* MgZn2O3 [Cc], (010) face, 14.5 Å thick layer: HSE06 surface energy 1.21 J/m²
* Mo5Pt4 [I4/mmm], (110) surface, 5.9 Å film: PET-OMAD-S (machine-learned potential) surface energy 2.34 J/m²